DFT results

Crystal; Symmetry; System; Theory; Remark; Result
CuSnO2; P4mm; sheet, 3 layers; PBE+D3; doubtful; DOS within ~0.2 eV of E_F 0.370 states/eV per atom
K6Au2Si5Ge3; Pm; -; WC; doubtful: it includes the strain energy of another functional's geometry; energy of mixing ΔE_mix (reference states: K3AuGe4 and K3AuSi4, both in space group Pmmn) 5.983 meV atom⁻¹